DFT results

crystal	symmetry	functional	result
Li5NaS3Se3Zn3	#157	DFT (r2SCAN)	maximum thickness-extensional electromechanical coupling k_t² 11.8 %; highest longitudinal piezoelectric charge constant 24.0 pC/N; maximum longitudinal piezoelectric constant e33 0.77 C/m2; largest thin-film transverse piezoelectric coefficient e31,f 0.40 C/m2; piezoelectric voltage coefficient g33 along the direction of its maximum 210.2 mV m/N; (e31,f²/ε)_max 1.5 GPa
K2NaS3SbSe	#62	a symmetry test for piezoelectricity	maximum thickness-extensional electromechanical coupling k_t² 0.0 %; highest longitudinal piezoelectric charge constant 0.0 pC/N; magnitude of d33 along [001] 0.0 pC/N; maximum longitudinal piezoelectric constant e33 0.00 C/m2; largest thin-film transverse piezoelectric coefficient e31,f 0.00 C/m2; piezoelectric voltage coefficient g33 along the direction of its maximum 0.0 mV m/N
lithium fluoride	-	a symmetry test for piezoelectricity	maximum thickness-extensional electromechanical coupling k_t² 0.0 %; highest longitudinal piezoelectric charge constant 0.0 pC/N; magnitude of d33 along [001] 0.0 pC/N; maximum longitudinal piezoelectric constant e33 0.00 C/m2; largest thin-film transverse piezoelectric coefficient e31,f 0.00 C/m2; piezoelectric voltage coefficient g33 along the direction of its maximum 0.0 mV m/N
CuKMgS4Si	#7	DFT (r2SCAN)	maximum thickness-extensional electromechanical coupling k_t² 2.9 %; maximum longitudinal piezoelectric constant e33 0.41 C/m2; largest thin-film transverse piezoelectric coefficient e31,f 0.83 C/m2; piezoelectric voltage coefficient g33 along the direction of its maximum 344.4 mV m/N; (e31,f²/ε)_max 8.9 GPa; hydrostatic piezoelectric strain constant 2.4 pC/N
Al3H2LiO6	#160	DFT (r2SCAN)	maximum thickness-extensional electromechanical coupling k_t² 24.1 %; highest longitudinal piezoelectric charge constant 24.9 pC/N; maximum longitudinal piezoelectric constant e33 8.06 C/m2; largest thin-film transverse piezoelectric coefficient e31,f 1.70 C/m2; piezoelectric voltage coefficient g33 along the direction of its maximum 28.9 mV m/N; (e31,f²/ε)_max 10.3 GPa
wurtzite magnesium monosulfide	-	r²SCAN+rVV10	maximum thickness-extensional electromechanical coupling k_t² 7.6 %; highest longitudinal piezoelectric charge constant 13.8 pC/N; maximum longitudinal piezoelectric constant e33 0.65 C/m2; largest thin-film transverse piezoelectric coefficient e31,f 0.61 C/m2; piezoelectric voltage coefficient g33 along the direction of its maximum 193.1 mV m/N; (e31,f²/ε)_max 5.7 GPa
LiAl2O4H	R-3m	a symmetry test for piezoelectricity	maximum thickness-extensional electromechanical coupling k_t² 0.0 %; highest longitudinal piezoelectric charge constant 0.0 pC/N; magnitude of d33 along [001] 0.0 pC/N; maximum longitudinal piezoelectric constant e33 0.00 C/m2; largest thin-film transverse piezoelectric coefficient e31,f 0.00 C/m2; piezoelectric voltage coefficient g33 along the direction of its maximum 0.0 mV m/N
SiO2	P61	DFT (r2SCAN)	maximum thickness-extensional electromechanical coupling k_t² 0.2 %; highest longitudinal piezoelectric charge constant 0.8 pC/N; maximum longitudinal piezoelectric constant e33 0.08 C/m2; largest thin-film transverse piezoelectric coefficient e31,f 0.16 C/m2; piezoelectric voltage coefficient g33 along the direction of its maximum 23.0 mV m/N; (e31,f²/ε)_max 0.7 GPa